Q: What does HSE06 give for monoclinic Co2V2O7 (P21/c)?
A: The theoretical bandgap is 3.44 eV.

Q: What does r²SCAN give for rhombohedral NiCu3 (R-3m)?
A: The Cu NQCC (absolute value) is 5.37 MHz and the highest Cu NQR frequency is 2.71 MHz.

Task: estimate the r²SCAN result for tetragonal In5Al (P4/mmm).
Answer: formation energy 0.07 eV/atom

Q: What does r²SCAN give for monoclinic Er2Co3Si5 (C2/c)?
A: The formation energy is -0.73 eV/atom.

Task: estimate the r²SCAN result for orthorhombic Nb2VRh5 (Pbam).
Answer: Nb 4d partial density of states at the Fermi level per eV per Nb atom 0.37, V 3d partial density of states at the Fermi level per eV per V atom 1.01 and Rh 4d partial density of states at the Fermi level per eV per Rh atom 0.36

Task: estimate the r²SCAN result for monoclinic NaTlCrO4 (P21/m).
Answer: mean atoms-in-molecules (AIM) basin volume for Na 8.7 Å^3, mean atoms-in-molecules (AIM) basin volume for Tl 30.7 Å^3, mean atoms-in-molecules (AIM) basin volume for Cr 7.0 Å^3 and mean atoms-in-molecules (AIM) basin volume for O 17.5 Å^3

Task: estimate the r²SCAN result for orthorhombic SrNi5Sb2 (Immm).
Answer: strontium electric field gradient (V_zz) 4.35 ×10²¹ V/m², Sr-site field-gradient asymmetry parameter 0.40, Sr NQCC (absolute value) 32.0 MHz, highest Sr NQR frequency 5.27 MHz, antimony electric field gradient (V_zz) -9.79 ×10²¹ V/m² and Sb-site field-gradient asymmetry parameter 0.73

Task: estimate the r2SCAN+U result for rhombohedral Y2MgNiO6 (R-3).
Answer: energy above the hull (EAH) 53 meV per atom and density 5.60 g cm⁻³

Task: estimate the r²SCAN result for BaSr2Al5 (P63/mmc).
Answer: Ba 5d partial density of states at the Fermi level per eV per Ba atom 0.28, Sr 4d partial density of states at the Fermi level per eV per Sr atom 0.46 and Al 3p partial density of states at the Fermi level per eV per Al atom 0.31

Task: estimate the r2SCAN+U+rVV10 result for K2FeBr4 (P-1).
Answer: average K Bader charge 0.86 e, average Fe Bader charge 1.17 e and average Br Bader charge -0.72 e

Q: What does r²SCAN give for the 119Sn Mössbauer spectrum of PdAgSn2 (P-3m1)?
A: The Sn isomer shift relative to CaSnO3 or SnO2 is 2.12 mm/s, the QS(Sn) is -0.43 mm/s, the tin electric field gradient (V_zz) is 5.22 ×10²¹ V/m² and the Sn-site field-gradient asymmetry parameter is 0.00.

Task: estimate the r2SCAN+rVV10 result for RbPbBr3 (Cmcm).
Answer: minimum Pb–Br interatomic distance 2.98 Å and minimum Rb–Br interatomic distance 3.40 Å

Q: What does r²SCAN give for tetragonal Ba4Mg (I4/mmm)?
A: The reflectivity for light of wavelength 450 nm is 45 %, the reflectivity for light of wavelength 550 nm is 51 %, the reflectivity for light of wavelength 633 nm is 52 % and the reflectivity for light of wavelength 650 nm is 52 %.

Q: What does r2SCAN+rVV10 give for KLaTe2 (R-3m)?
A: The K 3p electron count per atom (filled states) is 6.0, the mean energy of the filled potassium 3p states measured from the valence band edge is -13.35 eV, the La 5d electron count per atom (filled states) is 1.8, the La 4f electron count per atom (filled states) is 0.2, the mean energy of the filled lanthanum 4f states measured from the valence band edge is -0.69 eV and the Te 5s electron count per atom (filled states) is 1.7.

Q: What does r2SCAN+U+rVV10 give for (NH4)2Fe3(P2O7)2·2H2O (P21/c)?
A: The theoretical E_g^dir is 3.31 eV.

Q: What does r²SCAN give for trigonal YMgCo2Ge2 (P-3m1)?
A: The Ge NQCC (absolute value) is 12.2 MHz and the highest Ge NQR frequency is 2.03 MHz.

Task: estimate the r²SCAN result for LaIrGe (I41md).
Answer: Ge NQCC (absolute value) 42.5 MHz and highest Ge NQR frequency 6.89 MHz

Q: What does r²SCAN give for monoclinic NbV2Pt8 (C2/m)?
A: The DOS at the Fermi level (SOC included) is 0.73 per eV per atom and the cohesive energy with SOC is 5.73 eV/atom.

Q: What does r²SCAN give for rhombohedral Y3Zr3TaN8 (R-3m)?
A: The reflectivity for light of wavelength 450 nm is 23 %, the reflectivity for light of wavelength 550 nm is 12 %, the reflectivity for light of wavelength 633 nm is 6 % and the reflectivity for light of wavelength 650 nm is 5 %.

Q: What does r²SCAN give for tetragonal BaCu2Sb2 (P4/nmm)?
A: The theoretical E_g^SOC is 0.00 eV.

Q: What does r2SCAN+rVV10 give for monoclinic HfTaTe4 (C2/m)?
A: The mean atoms-in-molecules (AIM) basin volume for Hf is 14.6 Å^3, the mean atoms-in-molecules (AIM) basin volume for Ta is 16.1 Å^3 and the mean atoms-in-molecules (AIM) basin volume for Te is 35.6 Å^3.

Q: What does r2SCAN+rVV10 give for KAcSeS (R3m)?
A: The average K Bader charge is 0.81 e, the average Ac Bader charge is 2.03 e, the average Se Bader charge is -1.40 e and the average S Bader charge is -1.44 e.

Q: What does r²SCAN give for orthorhombic ScGaAl (Immm)?
A: The Sc 3d electron count per atom (filled states) is 2.0, the occupied Sc 3d band center relative to the Fermi level is -1.86 eV, the Ga 4s electron count per atom (filled states) is 1.0, the occupied Ga 4s band center relative to the Fermi level is -7.40 eV, the Ga 4p electron count per atom (filled states) is 2.4 and the occupied Ga 4p band center relative to the Fermi level is -3.42 eV.

Q: What does r2SCAN+rVV10 give for monoclinic Cs3UPu2S6 (C2/m)?
A: The minimum U–S interatomic distance is 2.80 Å, the minimum Pu–S interatomic distance is 2.83 Å and the minimum Cs–S interatomic distance is 3.48 Å.

Task: estimate the r2SCAN+U result for triclinic Mn5Sb(PO4)6 (P1).
Answer: magnetization 0.16 T

Q: What does r²SCAN give for half-Heusler HfIrSb (F-43m)?
A: The minimum Hf–Ir interatomic distance is 2.73 Å and the minimum Ir–Sb interatomic distance is 2.73 Å.

Q: What does r²SCAN give for monoclinic Ca5C2Se (Cm) (remark: metallic, and in good metals electrons carry most of the heat)?
A: The bulk modulus divided by modulus of rigidity is 2.03, the longitudinal wave speed c_L is 4.63 km s⁻¹, the shear wave velocity is 2.53 km s⁻¹, the Debye-averaged speed of sound is 2.82 km s⁻¹, the Debye temperature is 273 K and the minimal lattice thermal conductivity (k_min) is 0.57 W/m·K.

Task: estimate the r²SCAN result for Sc8NiAu2 (C2/m).
Answer: magnetization 0.10 T and P(E_F) 78 %

Q: What does r²SCAN give for CaVNiP2 (I-4m2)?
A: The atomic volume is 16.6 A^3/atom.

Task: estimate the r²SCAN result for rhombohedral Y4MgAg2Zn (R-3m).
Answer: average Y Bader charge 1.45 e, average Mg Bader charge 0.07 e, average Ag Bader charge -2.11 e and average Zn Bader charge -1.67 e

Task: estimate the r2SCAN+rVV10 result for cubic Cr4GeTe8 (F-43m).
Answer: absolute value of the spin moment μ_S at the Cr site (SOC included) 3.11 μ_B, absolute value of the spin moment μ_S at the Te site (SOC included) 0.15 μ_B and net spin magnetisation including spin-orbit coupling 11.56 μB per formula unit

Task: estimate the r2SCAN+rVV10 result for trigonal BaCaNi3 (P3m1).
Answer: Ca NQCC (absolute value) 1.53 MHz and highest Ca NQR frequency 0.329 MHz